r²SCAN gives La6Ac2O10NF (space group Pm) a density of 7.18 g/cm³, an energy above competing phases of 20 meV/atom and a cohesive energy of 6.74 eV/atom.
r²SCAN+rVV10 gives GaAsO3 (space group P-1) a density of 4.25 g/cm³, an energy above competing phases of 78 meV/atom and a cohesive energy of 4.57 eV/atom.
r²SCAN gives SrAl2C2 (strontium aluminum carbide) (space group P-3m1) a density of 3.89 g/cm³, an energy above competing phases of -4 meV/atom and a cohesive energy of 5.07 eV/atom.
r²SCAN gives LaThSiO4N (space group P2_1/c) a density of 6.83 g/cm³, an energy above competing phases of 199 meV/atom and a cohesive energy of 6.98 eV/atom.
r²SCAN+rVV10 predicts that TcB6O12 (space group P-1) has a density of 3.08 g/cm³, an energy above competing phases of 115 meV/atom and a cohesive energy of 6.37 eV/atom.
r²SCAN predicts that intermetallic Y4Rh3Pt9 (space group Pm-3m) has a density of 14.81 g/cm³, an energy above competing phases of 34 meV/atom, a cohesive energy of 6.16 eV/atom and a states at Fermi level of 0.71 per eV per atom.
r²SCAN+D4 gives Lu4Hf3S12 (lutetium hafnium sulfide) (space group C2/m) a density of 6.06 g/cm³ and an energy above competing phases of 45 meV/atom.
r²SCAN+rVV10 gives CsTa7Ru8Ge2As4Te2 (space group R-3m) a density of 10.35 g/cm³, an energy above competing phases of 110 meV/atom, a cohesive energy of 6.21 eV/atom and a states at Fermi level of 0.69 per eV per atom.
r²SCAN gives LiAgMgZn3Al2O8 (space group P2) a density of 4.63 g/cm³, an energy above competing phases of 80 meV/atom and a cohesive energy of 4.71 eV/atom.
r²SCAN+rVV10 predicts that In3Ga3As2Se6 (space group Pm) has a density of 5.23 g/cm³, an energy above competing phases of 27 meV/atom and a cohesive energy of 3.40 eV/atom.
r²SCAN predicts that Ba12Ru2O15 (barium ruthenium oxide) (space group C2/m) has a density of 6.22 g/cm³, an energy above competing phases of 11 meV/atom, a cohesive energy of 5.28 eV/atom and a states at Fermi level of 0.04 per eV per atom.
r²SCAN gives Ta14O17 (tantalum oxide) (space group I4/mmm) a density of 10.93 g/cm³, an energy above competing phases of 85 meV/atom, a cohesive energy of 7.46 eV/atom and a states at Fermi level of 0.22 per eV per atom.
r²SCAN predicts that LaYMgO4 (lanthanum yttrium magnesium oxide) (space group Pnma) has a density of 5.74 g/cm³, an energy above competing phases of 158 meV/atom and a cohesive energy of 6.41 eV/atom.
r²SCAN gives Ga3Al2O6(AsO4) (space group R-3) a density of 5.14 g/cm³, an energy above competing phases of 85 meV/atom and a cohesive energy of 5.16 eV/atom.
HSEsol predicts that intermetallic ScZrIr2 (space group P4/mmm) has a density of 12.92 g/cm³ and an energy above competing phases of 52 meV/atom.
r²SCAN predicts that Ti4WGe3 (titanium tungsten germanide) (space group I4/mcm) has a density of 7.84 g/cm³, an energy above competing phases of 27 meV/atom, a cohesive energy of 5.41 eV/atom and a states at Fermi level of 0.46 per eV per atom.